First-principles data

crystal & space group & system & measured & functional & remark & computed band-gap energy [eV] \\
\hline
(100)-oriented monoclinic PtTe₅ surface & P2/m & 20.4 Å film & - & vdW-DF3-opt2 & - & 0.0 \\
(010)-oriented orthorhombic GaAl₂PAs₂ surface & Imm2 & 5.9 Å film & - & HSE06@PBE & - & 1.2 \\
hexagonal Ag₃Ca₃PSb₂ & P-62m & - & - & PBEsol & - & 0.0 \\
orthorhombic Pt₂ZrMg₃ & Pmc2₁ & - & - & PBEsol & - & 0.0 \\
(110)-oriented tetragonal IrTa₈ surface & I4/mmm & 20.5 Å film & - & PBEsol & - & 0.0 \\
orthorhombic NiMnCu₄Ge₂S₈ & Amm2 & - & - & r2SCAN & - & 0.0 \\
(110)-oriented orthorhombic SnZrTe₄ surface & Imma & 8.4 Å film & - & r2SCAN+SOC & doubtful: the gap is so narrow that the bands may be crossed or inverted & 0.1 \\
(100)-oriented monoclinic ZnPtSr₂ surface & P2₁/m & 5.8 Å film & - & HISS & - & 0.0 \\
EuCa2Sn4 & Immm & - & - & HSE06 & - & 0.0 \\
tetragonal Nb₇Ti & I4/mmm & - & Nb0.875Ti0.125 (alloy, Im-3m): band gap = 0 eV (a metal, no gap) & HSEsol & - & 0.0 \\
(010)-oriented monoclinic Zr₂Hf₄CN₅ surface & C2/m & 9.6 Å film & - & r2SCAN & - & 0.0 \\
tetragonal NbRbCs₂OF₅ & I4mm & - & - & HSE06 & - & 0.0 \\
NbMoSe3Te & Imm2 & - & - & HSE06+D3(BJ) & - & 0.0 \\
(101)-oriented tetragonal W₂Ca₃N₆ surface & I4/mmm & 11.4 Å film & - & HSE06 & - & 1.3 \\
orthorhombic Pt₂ScSi & Cmcm & - & - & r2SCAN & - & 0.0 \\
orthorhombic Li₂RbBrCl₂ & Immm & - & - & HISS+SOC & - & 6.6 \\
(110)-oriented monoclinic SnIrSe surface & P2₁/c & 8.6 Å film & - & optB86b-vdW & - & 0.0 \\
(010)-oriented monoclinic ordered Cd₀.₅Hg₀.₅Se surface & Cm & 4.3 Å film & - & r2SCAN & - & 1.8 \\
Ga5N3As2 & C2 & - & - & HSE06 & - & 1.5 \\
triclinic RbSeS₂ & P1 & - & - & optB88-vdW & - & 1.1 \\
orthorhombic IrCo₅V₄Ti₂ & Imm2 & - & - & SOGGA & - & 0.0 \\
hexagonal In₃NiLa₃Ge₂ & P-62m & - & - & r2SCAN & - & 0.0 \\
rhombohedral Ni₆Fe & R-3 & - & - & LDA & - & 0.0 \\
(10-10)-oriented rhombohedral TaCaN₂ surface & R-3m & 5.4 Å film & - & PBEsol & - & 0.0 \\